| Compound | Space group | Theory | Bulk modulus [GPa] |
|---|---|---|---|
| C₁₀H₁₁N₃O₃ | Cc | r2SCAN+rVV10 | 15 |
| bytízite (Cu₃SbSe₃) | - | DFT-r2SCAN | 58 |
| Cs₄Ag₂SbP | Amm2 | r2SCAN+rVV10 | 19 |
| MgTi3C | Pm-3m | DFT-r2SCAN | 140 |
| Ba4Cu3O6Se | Im-3m | DFT-r2SCAN | 98 |
| LiNdGe | P6̄2m | DFT-r2SCAN | 58 |
| Ti₄GeN₃ | P6₃/mmc | DFT-r2SCAN | 225 |
| Hf2Mn12P7 | P-6 | DFT-r2SCAN | 103 |
| C₂₈H₃₄N₄O₂ | P1̄ | r2SCAN+rVV10 | 16 |
| CaSc₃Pd₄ | P4/mmm | DFT-r2SCAN | 95 |
| Sn₄SbSe₇ | Cm | r2SCAN+rVV10 | 34 |
| Mg3Zn8Sn | P3m1 | DFT-r2SCAN | 72 |
| Ca2YZn2 | P4/mbm | DFT-r2SCAN | 38 |
| Sc2Rh2Au | P4/mbm | DFT-r2SCAN | 135 |
| Ni₅RhZn₆ | Cmmm | DFT-r2SCAN | 174 |
| Sr₆AlMo₃O₁₄ | C2 | r2SCAN+U | 147 |
| La3Ga3Si | Imm2 | DFT-r2SCAN | 60 |
| Mg₁₇PtAl₁₁ | Cm | DFT-r2SCAN | 58 |
| RbCr5Se8 | C2/m | DFT-r2SCAN | 52 |
| MgRh₄Zn₂Sn | R3̄m | DFT-r2SCAN | 173 |
| LaPtInGa₂ | P4/nmm | DFT-r2SCAN | 90 |
| ThSn₂ | Cmcm | DFT-r2SCAN | 76 |
| Pd₃Ag₂Zn | Cmmm | DFT-r2SCAN | 142 |
| ScCo₄Al₃ | P4/mmm | DFT-r2SCAN | 143 |